non-ferroelectric orthorhombic Hf0.5Zr0.5O2 with Pbcn symmetry, -1% biaxial strain relative to the polar phase's (001) plane, lowest-energy orientation for this phase, one Hf16Zr16O64 SQS cell by DFT (LDA) (remark: not checked against measurements) -> energy relative to the polar orthorhombic Pca2_1 film 133.8 meV per formula unit
SiH3Cl adsorption complex on OH-covered amorphous Al2O3, with 7.2 OH groups/nm², 0.90 intact molecules per nm² by r²SCAN+rVV10 (remark: not checked against measurements; one small patch, and a learned potential made the glass; the surface is metastable, as it has a lower form; a bond of the surface opens) -> adsorption energy (negative if bound) -1.06 eV
gas-phase dissociative ionization e⁻ + Sb(OMe)2 → Sb(OMe) + OCH3⁺ (rearranged) + 2 e⁻ by ωB97M-V//ωB97X-D3(BJ) (remark: not checked against measurements) -> thermodynamic energy threshold E_thr at 0 K 10.00 eV
Au(001)/P4mm-BaTiO3(001)/Au(001) junction in short circuit, 17 cation planes thick, ending in BaO, fcc Au strained to fit the film, abrupt single-domain model by r²SCAN+rVV10 (remark: not checked against measurements) -> zero-field polarization P_z of the local structure in the middle of the film 28.2 μC/cm2, mid-film electric displacement 27.5 μC/cm2, out-of-plane lattice strain in the center of the film relative to bulk under the same in-plane strain -0.6 %, average out-of-plane polar displacement of cations relative to anions in the bulk 0.14 angstrom
the reaction Mo((CH3)3CN)2Cl* → Mo((CH3)3CN)2* + Cl* on Mo(110) by optB88-vdW//rev-vdW-DF2 (remark: this method puts whole depositions too far uphill; a ligand is bound by another atom than usual) -> reaction energy at infinite separation of the adsorbed species -0.95 eV
NH3(ads) → NH2(ads) + H(ads) on acetylacetonate-covered Rh(111) (1.3 ligands/nm²), 1.57 nm² cell, acac: acetylacetonate by rev-vdW-DF2 (remark: this method missed its lab check on clean surfaces' barriers) -> forward barrier E_a,fwd, referenced to the adsorbed reactant 1.42 eV, E_TS − E(separately adsorbed products) 1.15 eV
amorphous SiO2 surface bearing 4.1 OH groups per nm², reaction O-H* + MoCp2H2 → O-MoH2(C5H5)* + CpH (MoCp2H2 = bis(cyclopentadienyl)dihydridomolybdenum), 1.45 nm² of surface per supercell by r²SCAN+rVV10 (remark: this method missed its lab check on barriers; one patch of a glass that a learned potential made; the adsorbed and transition states count from slightly different forms of the surface; the reference surface relaxed to a lower form; the slab has a lower form) -> E_TS − E_IS, with the adsorbed state as initial state (IS) 1.29 eV
gas-phase ion-pair formation e⁻ + SnF4(SMe2) → SnF4⁻ + Me2S⁺ + e⁻ by PBE0-D3(BJ)//ωB97X-D3(BJ) (remark: not checked against measurements) -> thermodynamic energy threshold E_thr at 0 K 6.97 eV
isolated neutral He–Sr atom pair, lowest state found, V(r)/(Z_1Z_2e²/4πε_0r) by scalar-relativistic r²SCAN (remark: not checked against measurements) -> screening function at r = 0.7 Å 0.0503, screening function at r = 0.8 Å 0.0380, screening function at r = 0.9 Å 0.0294, screening function at r = 1 Å 0.0229, screening function at r = 1.1 Å 0.0179, screening function at r = 1.2 Å 0.0138
gaseous IrCp(C2H4)2, name: (cyclopentadienyl)bis(ethylene)iridium by ωB97M-V//ωB97X-D3(BJ) (remark: not checked against measurements) -> vertical ionization energy 7.55 eV, AIE 6.98 eV
the reaction NO* → N* + O* on Si-terminated C54-TiSi2(111) by RPBE//rev-vdW-DF2 -> forward barrier E_a,fwd, referenced to the adsorbed reactant 0.07 eV
In-Ga-Zn oxide (amorphous, 5:1:6 metal atomic ratio), O atom (bonded to 1 In, 1 Ga and 1 Zn; 2.95 Å from the defect) at an O vacancy (charge +2; the missing O was bonded to 2 In and 2 Zn; nearest metals In at 2.5 Å, Zn at 2.6 Å, Zn at 2.6 Å, Zn at 2.6 Å and In at 2.7 Å) by LAK on r²SCAN geometries (remark: such values missed their lab check; a learned potential made the glass) -> C_Q (e²qQ/h) of ¹⁷O 4.77 MHz
electron-impact dissociative attachment of TaH2Cl2 gas forming TaHCl2 and H⁻ by ωB97M-V//ωB97X-D3(BJ) (remark: not checked against measurements) -> thermodynamic energy threshold E_thr at 0 K 2.25 eV
isolated neutral Ni–Sn atom pair, lowest state identified, atoms colliding head-on, vs. initial relative kinetic energy by scalar-relativistic LDA (remark: not checked against measurements) -> distance of closest approach at 1000 eV 0.618 angstrom, distance of closest approach at 3000 eV 0.4469 angstrom
low-density amorphous structure of InGaZnO4 at 5.53 grams per cubic centimetre, Zn atom (bonded to 3 O at 1.82 to 2.06 Å), non-defective cell, melt-quench realization 2 by DFT-r2SCAN (remark: such values missed their lab check; a learned potential made the glass) -> ⁶⁷Zn quadrupolar coupling constant C_Q -50.0 MHz, quadrupolar asymmetry 0.88
gas-phase reaction CH3CH2OH + Si(NH2)(OSiH3)3 → NH3 + Si(OSiH3)3(OCH2CH3), second reactant: a molecular model of an amino group on oxide; surface modeled: silicon oxynitride by r²SCAN-D4//ωB97X-D3(BJ) (remark: not checked against measurements) -> 298 K reaction enthalpy -51.5 kJ mol⁻¹